Simulation summary

Q: What does r2SCAN meta-GGA give for As₄Hf₂Ni₂Pt₂Ti (No. 6)?
A: The density of states at the Fermi energy is 0.25 per eV per atom.

Task: estimate the r2SCAN meta-GGA result for O₆ReTc (No. 225).
Answer: density of states at the Fermi energy 0.24 per eV per atom

Q: What does r2SCAN meta-GGA give for VWIr6 (P-6m2)?
A: The density of states at the Fermi energy is 0.48 per eV per atom.

Task: estimate the r2SCAN meta-GGA result for Ca₂LaNi₉ (No. 166).
Answer: density of states at the Fermi energy 0.62 per eV per atom

Task: estimate the r2SCAN meta-GGA result for Au₂MnPd₅ (No. 55).
Answer: density of states at the Fermi energy 0.54 per eV per atom

Q: What does r2SCAN meta-GGA give for HgZr₃ (No. 223)?
A: The density of states at the Fermi energy is 0.73 per eV per atom.

Q: What does r2SCAN meta-GGA give for In15Sn4Bi (P4/mmm)?
A: The density of states at the Fermi energy is 0.48 per eV per atom.

Q: What does r2SCAN meta-GGA give for ordered BaIn₀.₅Ga₃.₅ (No. 115)?
A: The density of states at the Fermi energy is 0.23 per eV per atom.